Simulation summary

formula & symmetry & functional & result \\
\hline
NbPt$_{6}$Rh$_{2}$ & #12 & r2SCAN & 4d orbital population per Nb atom (occupied states) 4.0; DOS-weighted average of E − E$_{F}$ over occupied Nb 4d states -3.59 eV; 4d orbital population per Rh atom (occupied states) 8.3; DOS-weighted average of E − E$_{F}$ over occupied Rh 4d states -2.63 eV; 5d orbital population per Pt atom (occupied states) 8.9; DOS-weighted average of E − E$_{F}$ over occupied Pt 5d states -3.71 eV \\
Co3O2F4 & P-1 & r²SCAN+U & 3d orbital population per Co atom (occupied states) 6.9; DOS-weighted average of E − E$_{F}$ over occupied Co 3d states -4.30 eV; 2p orbital population per O atom (occupied states) 5.0; DOS-weighted average of E − E$_{F}$ over occupied O 2p states -3.31 eV; 2p orbital population per F atom (occupied states) 5.7; DOS-weighted average of E − E$_{F}$ over occupied F 2p states -4.91 eV \\
C$_{9}$H$_{10}$CuN$_{6}$O & #2 & r²SCAN+rVV10 & 2p orbital population per N atom (occupied states) 3.3; band center ε_2p − E$_{VBM}$ of occupied N states -4.90 eV; 1s orbital population per H atom (occupied states) 0.6; band center ε_1s − E$_{VBM}$ of occupied H states -5.84 eV \\
humboldtine (FeC$_{2}$O$_{4}$·2H$_{2}$O) & - & r²SCAN+U+rVV10 & 2p orbital population per O atom (occupied states) 4.8; band center ε_2p − E$_{VBM}$ of occupied O states -5.28 eV \\
Nb$_{2}$Ta$_{3}$W & #11 & r2SCAN & 5d orbital population per Ta atom (occupied states) 4.0; DOS-weighted average of E − E$_{F}$ over occupied Ta 5d states -1.80 eV; 4d orbital population per Nb atom (occupied states) 4.3; DOS-weighted average of E − E$_{F}$ over occupied Nb 4d states -1.80 eV; 5d orbital population per W atom (occupied states) 5.0; DOS-weighted average of E − E$_{F}$ over occupied W 5d states -1.99 eV \\
Ca$_{2}$N$_{4}$PuTi & #10 & r2SCAN & 2p orbital population per N atom (occupied states) 4.2; DOS-weighted average of E − E$_{F}$ over occupied N 2p states -3.08 eV \\
Ga$_{9}$La$_{3}$Zn$_{2}$ & #71 & r2SCAN & 4s orbital population per Ga atom (occupied states) 1.1; DOS-weighted average of E − E$_{F}$ over occupied Ga 4s states -6.49 eV; 4p orbital population per Ga atom (occupied states) 2.1; DOS-weighted average of E − E$_{F}$ over occupied Ga 4p states -3.22 eV \\
Co$_{3}$FeGa$_{2}$ & #164 & r2SCAN & 4p orbital population per Ga atom (occupied states) 2.6; DOS-weighted average of E − E$_{F}$ over occupied Ga 4p states -4.19 eV \\
F$_{2}$OTe & #4 & r2SCAN & 2p orbital population per F atom (occupied states) 5.6; band center ε_2p − E$_{VBM}$ of occupied F states -2.67 eV \\
Ir$_{3}$Sc$_{2}$Y & #123 & r2SCAN & 4d orbital population per Y atom (occupied states) 2.2; DOS-weighted average of E − E$_{F}$ over occupied Y 4d states -2.90 eV; 3d orbital population per Sc atom (occupied states) 1.8; DOS-weighted average of E − E$_{F}$ over occupied Sc 3d states -2.91 eV; 5d orbital population per Ir atom (occupied states) 8.1; DOS-weighted average of E − E$_{F}$ over occupied Ir 5d states -2.85 eV \\
ClHoMoO$_{4}$ & #12 & r2SCAN & 3p orbital population per Cl atom (occupied states) 5.5; band center ε_3p − E$_{VBM}$ of occupied Cl states -1.08 eV \\
Ba$_{4}$MnO$_{8}$Ru & #65 & r²SCAN+U & 5p orbital population per Ba atom (occupied states) 5.9; band center ε_5p − E$_{VBM}$ of occupied Ba states -11.66 eV; 3d orbital population per Mn atom (occupied states) 4.9; band center ε_3d − E$_{VBM}$ of occupied Mn states -3.78 eV; 4d orbital population per Ru atom (occupied states) 5.6; band center ε_4d − E$_{VBM}$ of occupied Ru states -4.55 eV \\
InY$_{2}$Zn$_{7}$ & #115 & r2SCAN & 5p orbital population per In atom (occupied states) 3.3; DOS-weighted average of E − E$_{F}$ over occupied In 5p states -2.97 eV \\
C12H9CdCl2N3 & P-1 & r²SCAN+rVV10 & 1s orbital population per H atom (occupied states) 0.7; band center ε_1s − E$_{VBM}$ of occupied H states -6.11 eV; 3p orbital population per Cl atom (occupied states) 5.7; band center ε_3p − E$_{VBM}$ of occupied Cl states -1.63 eV \\
CaO$_{4}$V$_{2}$ & #70 & r²SCAN+U & 3d orbital population per V atom (occupied states) 3.1; band center ε_3d − E$_{VBM}$ of occupied V states -2.28 eV; 2p orbital population per O atom (occupied states) 5.1; band center ε_2p − E$_{VBM}$ of occupied O states -4.14 eV \\
Hf$_{2}$ScZr$_{7}$ & #71 & r2SCAN & 3d orbital population per Sc atom (occupied states) 1.7; DOS-weighted average of E − E$_{F}$ over occupied Sc 3d states -1.10 eV; 5d orbital population per Hf atom (occupied states) 3.1; DOS-weighted average of E − E$_{F}$ over occupied Hf 5d states -1.50 eV; 4d orbital population per Zr atom (occupied states) 3.1; DOS-weighted average of E − E$_{F}$ over occupied Zr 4d states -1.37 eV \\